Simulation summary

When CsNi3Ge2Si2 in R-3m, no. 166 is calculated with DFT (PBEsol), the shear modulus is 21 GPa and the Young's modulus is 50 GPa.
We ran DFT (r2SCAN) on NaMg2Sc2Zr2N3 in P-3m1 and found that its shear modulus is 37 GPa and its Young's modulus is 97 GPa.
When WIr8Pb in I4/mmm, no. 139 is calculated with DFT (r2SCAN), the shear modulus is 70 GPa and the Young's modulus is 181 GPa.
When MnIrTe in F-43m, no. 216 is calculated with DFT (r2SCAN), the shear modulus is 31 GPa and the Young's modulus is 87 GPa.